Compound & System & Theory & Remark & Change in the ferromagnetic slab's spin moment on coating [μB per molecule] \\
\hline
clean cobalt (0001) surface & ordered monolayer of the sulfonic acid C6H6O3S (R-SO3H → RSO3* + ½ H2, R = phenyl), surface density 3.81 molecules per nm², 2 in each cell & r2SCAN+rVV10 on rev-vdW-DF2 geometries & not checked against measurements; uncertain by about 0.2 μB & 0.3 \\
clean nickel (111) surface & ordered monolayer of the phosphonic acid C6H7O3P (R-PO(OH)2 → RPO3H* + ½ H2, R = phenyl), surface density 3.85 molecules per nm², 2 in each cell & r2SCAN+rVV10 on rev-vdW-DF2 geometries & not checked against measurements; uncertain by about 0.2 μB & 0.1 \\